Calculated properties

| compound | system | functional | result |
|---|---|---|---|
| orthorhombic RuB2 | +1% (100) biaxial strain, out-of-plane dimension fixed | DFT-r2SCAN | mean distance to the nearest neighbour 1.942 Å; shortest distance from B to its first shell of neighbours 1.828 Å; longest distance from B to its first shell of neighbours 1.895 Å |
| anti-CdI2-type Ta2C | +1.2% shear deformation between [11-20] and [1-100] | DFT-r2SCAN | mean distance to the nearest neighbour 2.182 Å; shortest distance from C to its first shell of neighbours 2.182 Å; longest distance from C to its first shell of neighbours 2.197 Å |